Formula  Symmetry  Case  Method  Remark  Result
vanadium(III) nitride  P-6m2  Pt impurity, rich limits set by the pure elements or spontaneous vacancies, ignoring other compounds  RPBE on r2SCAN geometries  the same calculation in r2SCAN missed its lab check; may not be converged with the cell's size; this route is in doubt  equilibrium activation energy of diffusion by N vacancies, from its most stable site (V-rich) 4.33 eV; equilibrium activation energy of diffusion by N vacancies, from its most stable site (N-rich) 10.17 eV
TiN  Fm-3m  dissolved In, rich limits set by the pure elements or spontaneous vacancies, ignoring other compounds  r²SCAN  this method missed its lab check; this route is in doubt  equilibrium activation energy of diffusion by N vacancies, from its most stable site (Ti-rich) 6.59 eV; equilibrium activation energy of diffusion by N vacancies, from its most stable site (N-rich) 13.24 eV
zirconium(III) nitride  Fm-3m  Ge impurity, rich limits set by the pure elements or spontaneous vacancies, ignoring other compounds  r²SCAN  this method missed its lab check  equilibrium activation energy of diffusion by N vacancies, from its most stable site (Zr-rich) 3.25 eV; equilibrium activation energy of diffusion by N vacancies, from its most stable site (N-rich) 7.15 eV